DFT results

gaseous SiCl3I (name: trichloroiodosilane) was studied in PBE0-D3(BJ)//ωB97X-D3(BJ), where its vertical IP equals 10.03 eV and its adiabatic IE equals 9.69 eV.

Within B2GP-PLYP-D3(BJ)//ωB97X-D3(BJ), gaseous Cu(nacnac)(CO) (name: carbonyl(N,N'-dimethyl-2,4-pentanediiminato)copper) (remark: not checked against measurements; spin-contaminated) is found to have a vertical IP of 7.00 eV and an adiabatic IE of 6.90 eV.

gaseous Li(OH) (name: hydroxolithium) was studied in ωB97M-V//ωB97X-D3(BJ) (remark: not checked against measurements), where its vertical IP equals 9.22 eV, its adiabatic IE equals 8.75 eV and its EA_v equals 0.02 eV.

Within CCSD(T)//ωB97X-D3(BJ), gaseous SnCl4 (name: tin tetrachloride) (remark: not checked against measurements) is found to have a vertical IP of 12.21 eV, an adiabatic IE of 11.36 eV, an EA_v of 1.24 eV, an adiabatic electron affinity (EA_a) of 2.35 eV and an anion vertical detachment energy of 3.64 eV.